Simulation summary

LAK on r²SCAN geometries gives a Zn atom (bonded to 4 O; 3.95 Å from the defect) at an O vacancy (charge +2; the missing O was bonded to 2 In, 1 Ga and 1 Zn; nearest metals In at 2.3 Å, Zn at 2.4 Å, In at 2.5 Å, Ga at 2.8 Å and Zn at 3.3 Å) in amorphous InGaZnO4 (remark: such values missed their lab check; a learned potential made the glass) a C_Q (e²qQ/h) of ⁶⁷Zn of 29.8 MHz.
PBEsol predicts that S substituting for Si at the coincidence interface of Si-terminated CoSi2(111) with Si-terminated 3C-SiC(111) (one solute atom per 1.10 nm², matched at 9:13 surface cells, rotated by 13.9°, SiC strained by 1.5% and 1.5%) (remark: the same calculation in r2SCAN missed its lab check; an idealized interface, with no sites tried inside the SiC; includes a transfer of charge that parted faces wouldn't have) has a free-surface minus interface segregation energy per solute atom (Rice-Wang, negative = embrittling), with the solute on the SiC fracture surface of -0.66 eV.
r2SCAN gives the complex formed by a substitutional As impurity and a native C interstitial in diamond (C) (charge 0, Cs symmetry, atom: the defect's C, with 3 C and 1 As as neighbours) (remark: the defect's name may not fit its relaxed structure; the defect has a further local mode, which wasn't calculated) an Einstein frequency along the stiffest axis (all other atoms fixed) of 1420 cm^-1, an Einstein-oscillator wavenumber ν̃_E for one atom vibrating along its second-stiffest axis in an otherwise rigid lattice of 1144 cm^-1 and an Einstein-oscillator wavenumber ν̃_E for one atom vibrating along its axis of smallest force constant in an otherwise rigid lattice of 874 cm^-1.
scalar-relativistic PBE0 predicts that an isolated pair of neutral Sn and Sb atoms (lowest electronic state found, relative to the separate atoms) (remark: not checked against measurements) has an E_int at R = 1.4 Å of 50.94 eV, an E_int at R = 1.5 Å of 33.30 eV, an E_int at R = 1.6 Å of 21.50 eV, an E_int at R = 1.8 Å of 8.006 eV, an E_int at R = 2 Å of 1.719 eV and an E_int at R = 2.2 Å of -1.009 eV.
r²SCAN+rVV10 predicts that w-AlN:Ga with Ga at 8.33% of cation sites (stress-free, single Al44Ga4N48 special quasirandom structure, collective polarization reversal through the hexagonal-BN-like intermediate) has a volume per cation at the transition state of 19.71 Å^3, a c/a at the transition state of 1.296 and a theoretical bandgap (at the transition state) of 3.72 eV.
ωB97M-V/SMD//B3LYP-D4 predicts that the splitting of the silicon model compound SiH(SiH3)2-SiH3 at the Si-Si bond by HCl in water (adduct-free direct pathway, 1 M etchant as a preformed complex, 3 added explicit waters) (remark: this method missed its lab check) has a gas-phase electronic term ΔE‡_gas of the Gibbs energy of activation at 25 °C of 92.3 kJ mol⁻¹, an implicit solvation contribution to the free energy barrier at 25 °C of 11.0 kJ mol⁻¹, a ZPE part of the Gibbs barrier (25 °C) of -8.8 kJ mol⁻¹, a finite-temperature enthalpy correction to the Gibbs free energy barrier (without ZPVE) at 25 °C of 6.8 kJ mol⁻¹ and an entropy term (-TΔS) of the free energy barrier at 25 °C of 37.4 kJ mol⁻¹.
HSE06 predicts that a Mn atom occupying a Hf lattice site in HfZrO4 (Pc) (total magnetization (μB): 4 for q = -1, 5 for q = -2) (remark: such barriers missed their lab check, and real ones can be far lower) has a Marcus-theory energy barrier to electron capture, initial charge -1 of 0.36 eV.
r²SCAN on HSE06 geometries gives the complex formed by a Si atom occupying an In lattice site and a native O interstitial in cubic In2O3 (charge 0, spin 1/2, on the In site with 6 O at a mean 2.19 Å, about C1 symmetry, nucleus: In with 6 O at 2.09 to 2.29 Å, 2.25 Å from the atom with the most spin) (remark: this charge is never the stable one) a NQCC of ¹¹⁵In of -157 MHz and a N↑ − N↓ in the atom's Voronoi cell of -0.006 electrons.
RPBE//r²SCAN+rVV10 predicts that the etch step (*Si)3Si(OH) + HF(g) → (*Si)2SiF(OH) + *SiH (HF breaking the Si-Si back bond) on H-terminated Si(111) (one H per surface Si atom) (periodic slab with a lateral area of 1.15 nm²) (remark: r2SCAN+rVV10 missed its lab check on barriers) has an E_act (adsorbed reactants → TS) of 2.01 eV, a ΔE‡ measured from the separated reactants of 1.79 eV and a reverse barrier height of 1.78 eV.
r²SCAN+rVV10 gives CaTiO3 (perovskite, 8 f.u. cell, 1 Sn in place of Ti) (cell and ions fully relaxed at 0 GPa, P1) (remark: not checked against measurements) a theoretical bandgap of 2.92 eV.
HSE06 gives the complex formed by a La atom occupying a Hf lattice site and the O vacancy in m-HfO2 (charge -2, spin 1/2, on the O site with 3 Hf at a mean 2.08 Å, about C1 symmetry, nucleus: O with 4 Hf at 2.14 to 2.23 Å, 2.2 Å from the atom with the most spin) a ¹⁷O Fermi contact term of -1.55 MHz, a ¹⁷O anisotropic HFCC A_aniso (A∥ = A_iso + 2A_aniso) of -4.32 MHz, a nuclear quadrupole coupling constant of ¹⁷O of 0.28 MHz, an electric field gradient asymmetry parameter of 0.54, a N↑ − N↓ in the atom's Voronoi cell of 0.057 electrons and a p-projected spin magnetization within the atom's PAW sphere of 0.011 electrons.
r²SCAN+rVV10 predicts that Sc-doped polar orthorhombic (Pca2_1) Hf0.5Zr0.5O2 with Sc on 6.25% of cation sites, compensating vacancies on 1.56% and uncompensated vacancies on 1.56% of the O sites (unstressed, one Hf15Zr15Sc2O62 SQS, uniform polarization inversion, polar → tetragonal → reversed polar) has a volume per cation at the transition state of 33.43 Å^3 and a theoretical bandgap (at the transition state) of 1.56 eV.
transition-state theory on ωB97M(2)//PBE0-D3(BJ) gives the gas-phase reaction Sn(OtBu)4 → Sn(OH)(OtBu)3 + Me2C=CH2 (remark: not checked against measurements) a log10 of the high-pressure-limit rate constant in s⁻¹ at 200 °C of -11.7, a log10 of the high-pressure-limit rate constant in s⁻¹ at 300 °C of -7.1 and a log10 of the high-pressure-limit rate constant in s⁻¹ at 400 °C of -3.8.
PBEsol on r²SCAN geometries gives La on Hf's site (2.8 Å into the monoclinic HfO2(001) from the electrode's outer plane; nearest its centre are La at 0.0 Å, O at 2.3 Å and O at 2.3 Å) in a stack of Ti3AlC(001)/m-HfO2(001)/Ti3AlC(001) MIM structure (remark: atoms' shifts narrowly missed their lab check; one small model of the interface; the stack's own moments are left out) a defect-induced O 1s core-level binding-energy shift without final-state effects, for an individual atom 3.7 Å from the defect centre of 0.02 eV and a defect-induced Ti 2p core-level binding-energy shift without final-state effects, for an individual atom 3.8 Å from the defect centre of 0.04 eV.
r²SCAN ΔSCF on r²SCAN+rVV10 geometries gives a C atom (bonded to 2 H, C and Ga) of intact adsorbed GaEt3 on clean TiN(100) (0.86 nm⁻² coverage) (remark: not checked against measurements; the hole is probably overscreened in this small cell) a core-level C 1s binding-energy shift (relative to C bonded to 2 H, C and Ga in gaseous GaEt3, after adding the adsorbate-free surface's work function) of -1.98 eV and a final-state (screening) part of the C 1s shift (relative to C bonded to 2 H, C and Ga in gaseous GaEt3, after adding the adsorbate-free surface's work function) of -1.77 eV.
optB88-vdW//r²SCAN+rVV10 gives the reaction O-[C3H9Si]* + HfCl4 → O-HfCl3* + [C3H9Si]Cl at a full inhibitor layer of (dimethylamino)trimethylsilane (bound by SiMe3(NMe2) + H* → SiC3H9* + C2H7N; 3.9 per nm²), less one molecule per cell, on amorphous Ta2O5 with 4.7 OH per nm² (1.27 nm² cell) (remark: not checked against measurements; one patch of a glass that a learned potential made; the slab has a lower form) a transition-state energy referenced to the reactants at infinite separation of 1.16 eV, a surface reaction barrier starting from the adsorbed state of 1.98 eV, a ΔE_r for forming the adsorbed products from the non-interacting reactants of 0.30 eV and a net reaction energy with reactants and products at infinite separation of 0.05 eV.